Calculated properties

monoclinic HfO<sub>2</sub>, Lu at the Hf position adjacent to an O vacancy, q = 0, S = 1/2, 3-fold coordinated O site with a mean Hf–O distance of 2.08 Å, approximate C1 symmetry
functional: DFT-HSE06
net spin on all the Hf atoms: 0.52 electrons
net spin on all the Lu atoms: 0.15 electrons
net spin on all the O atoms: 0.33 electrons